{"compound": "RbK2CrF6", "space_group": "Fm-3m", "method": "r2SCAN", "magnetization M [Bohr magnetons per atom]": 0.30}
{"compound": "W₂MoSi₆", "space_group": "Fmmm", "system": "uniaxial strain ε = -0.8% along [010]", "method": "LDA", "remark": "doubtful", "near-Fermi-level density of states (DOS, window half-width ≈ 0.2 eV) [states/eV per atom]": 0.087}
{"compound": "GeSiC2", "space_group": "R3m", "system": "+0.5% biaxial strain in the (11-20) plane", "method": "GFN1-xTB (tight binding)", "calculated lowest direct bandgap [eV]": 2.980}
{"compound": "WMoSe2Te2", "space_group": "P3m1", "method": "LDA", "hole conductivity effective mass (directional harmonic mean) [m_0]": 1.165}
{"compound": "SnGe4Si", "space_group": "P3m1", "method": "MACE-MPA-0 (machine-learned potential)", "ΔEf [eV atom⁻¹]": 0.05}
{"compound": "SnSb₂Te₄", "system": "nanosheet", "method": "PBE", "calculated lowest direct bandgap [eV]": 0.827}
{"compound": "WMoSe₄", "space_group": "Pmmn", "method": "PBE", "remark": "doubtful: the k-points may have missed a band edge, or a crossing of bands", "electron band mass [m_0]": 0.73}
{"compound": "ScAlN₂", "space_group": "P4/mmm", "method": "PBE", "unit-cell edge length a [Å]": 3.063, "c [Å]": 4.352, "crystal density [g/cm3]": 4.066, "average nearest-neighbour interatomic distance [Å]": 2.166, "shortest N–neighbor distance in the first coordination shell [Å]": 2.166, "maximum first-shell N–neighbour separation r_max [Å]": 2.176}